First-principles data

With r²SCAN, we obtain for Al3 Rh1 Si2 Zr3 [P-62m, no. 189] a mean interband ε2 from 800 to 2500 nm of 33. Calculations on Cu2Au6Ge [C2/m] with r²SCAN yield a mean interband ε2 from 800 to 2500 nm of 42. With r²SCAN, we obtain for Al2 Ge1 Pt1 Sr1 [I4mm, no. 107] a mean interband ε2 from 800 to 2500 nm of 14. With r²SCAN, we obtain for Ga6 Sc2 Y1 [P6/mmm, no. 191] a mean interband ε2 from 800 to 2500 nm of 23.